Computed values

Formula	Space group	System	lab value	Functional	Remark	Calculated energy band gap [eV]
antifluorite potassium telluride	-	sheared by +6.75% between the [001] and [110] axes	-	DFT-LDA	-	2.10
ScInAl2Se6	R3	-	-	GW (G0W0@PBE)	-	2.08
Al₂AsN	No. 8	-	-	PBE0@PBE	-	2.78
MgPdTe₄	No. 14	+0.5% isotropic strain within the (010) plane	-	DFT (PBEsol)	-	0.00
L12 MnNi₃	-	+1% isotropic strain within the (111) plane	unstrained MnNi3 (ordered fcc, Pm-3m): band gap = 0 eV (metallic, no gap)	DFT (PBE)	-	0.00
TiV3O6	R3	+1% biaxial strain in the (0001) plane, other dimensions held	-	HSEsol	-	0.00
AgAlMo2O8	P2	-4.5% biaxial strain in the (001) plane, other dimensions held	-	HSE06@PBE	-	2.26
Sr2MgWO6	I4/m	+1.6% uniaxial strain along [001], other dimensions held	unstrained Sr2MgWO6 (I4/m): optical gap = 3.6 eV (onset of absorption, approximate)	DFT (PBE)	-	3.09
GeSb₂Se₄	-	atomically thin sheet	-	DFT-LDA	doubtful: the gap is so narrow that the bands may be crossed or inverted	0.09
elpasolite Cs₂KInF₆	-	-	-	DFT (PBEsol)	doubtful: the k-points may have missed a band edge, or a crossing of bands	5.68
La₂FeAlO₆	No. 148	-	-	DFT (PBE)	not the ground state	0.68
In3GaSe4	Cm	+2.4% uniaxial strain along [010]	-	r2SCAN+D3(BJ)-ATM	-	0.68